compound; theory; Ta–N distance in the transition state, breaking bond [Å]; imaginary frequency of the transition state (magnitude, rigid slab) [cm^-1]; q_Bader(ads) at the TS [e]; ZPE difference between transition state and initial state [eV]
reaction Ta(HN(CH3)2)(N(CH3)2)2(NH)* → Ta(N(CH3)2)2(NH)* + HN(CH3)2* on N-terminated ε-TaN(10-11); rev-vdW-DF2; 3.84; 37; -0.30; -0.09